Simulation summary

Compound & Space group & Theory & Result \\
\hline
Sr3Fe2IrO9 & P-3m1 & r2SCAN+U & mean Bader charge on strontium atoms 1.65 e; mean Bader charge on iron atoms 1.91 e; mean Bader charge on iridium atoms 2.25 e; mean Bader charge on oxygen atoms -1.22 e \\
Pu-Ni compound PuNi3 & R-3m & r²SCAN & mean Bader charge on plutonium atoms 1.12 e; mean Bader charge on nickel atoms -0.37 e \\
La-Ag-Bi compound LaAgBi2 & P4/nmm & r2SCAN+rVV10 & mean Bader charge on lanthanum atoms 1.48 e; mean Bader charge on silver atoms -0.23 e; mean Bader charge on bismuth atoms -0.63 e \\
gadolinium manganese vanadium oxide GdMn3V4O12 & R-3 & r2SCAN+U & mean Bader charge on gadolinium atoms 2.16 e; mean Bader charge on manganese atoms 1.73 e; mean Bader charge on vanadium atoms 2.01 e; mean Bader charge on oxygen atoms -1.28 e \\
copper manganese oxide Cu3Mn2O8 & P-1 & r2SCAN+U & mean Bader charge on copper atoms 1.27 e; mean Bader charge on manganese atoms 2.00 e; mean Bader charge on oxygen atoms -0.98 e \\
calcium platinum gallium silicide Ca2Pt4Ga3Si & P-4m2 & r²SCAN & mean Bader charge on calcium atoms 1.46 e; mean Bader charge on platinum atoms -1.31 e; mean Bader charge on gallium atoms 0.52 e; mean Bader charge on silicon atoms 0.77 e \\
barium praseodymium nickel oxide BaPr2NiO5 & Immm & r2SCAN+U & mean Bader charge on barium atoms 1.56 e; mean Bader charge on praseodymium atoms 2.12 e; mean Bader charge on nickel atoms 1.25 e; mean Bader charge on oxygen atoms -1.41 e \\
lithium barium niobium oxide LiBa3NbO6 & R-3c & r²SCAN & mean Bader charge on lithium atoms 0.91 e; mean Bader charge on barium atoms 1.54 e; mean Bader charge on niobium atoms 2.79 e; mean Bader charge on oxygen atoms -1.39 e \\
Ta-Pd-Au compound TaPd4Au3 & C2/m & r²SCAN & mean Bader charge on tantalum atoms 1.70 e; mean Bader charge on palladium atoms -0.18 e; mean Bader charge on gold atoms -0.32 e \\
TlGeAsO4 & P21/m & r2SCAN+rVV10 & mean Bader charge on thallium atoms 0.79 e; mean Bader charge on germanium atoms 2.43 e; mean Bader charge on arsenic atoms 1.81 e; mean Bader charge on oxygen atoms -1.26 e \\
C8H15N3O3S & P-1 & r2SCAN+rVV10 & mean Bader charge on carbon atoms 0.17 e; mean Bader charge on hydrogen atoms 0.12 e; mean Bader charge on oxygen atoms -0.58 e; mean Bader charge on nitrogen atoms -0.60 e; mean Bader charge on sulfur atoms 0.31 e \\
La3Ru2Au & P4/mmm & r²SCAN & mean Bader charge on lanthanum atoms 1.27 e; mean Bader charge on ruthenium atoms -1.36 e; mean Bader charge on gold atoms -1.09 e \\
thulium manganese germanide TmMn6Ge6 & P6/mmm & r²SCAN & mean Bader charge on thulium atoms 1.56 e; mean Bader charge on manganese atoms 0.26 e; mean Bader charge on germanium atoms -0.52 e \\
Ce-Th-Sn compound CeThSn6 & P4/mmm & r²SCAN & mean Bader charge on cerium atoms 1.31 e; mean Bader charge on thorium atoms 1.53 e; mean Bader charge on tin atoms -0.47 e \\
Ir-Cu compound IrCu5 & C2/m & r²SCAN & mean Bader charge on iridium atoms -0.51 e; mean Bader charge on copper atoms 0.10 e \\
rubidium europium fluoride RbEu4F10 & I4/mmm & r²SCAN & mean Bader charge on rubidium atoms 0.90 e; mean Bader charge on europium atoms 1.87 e; mean Bader charge on fluorine atoms -0.84 e \\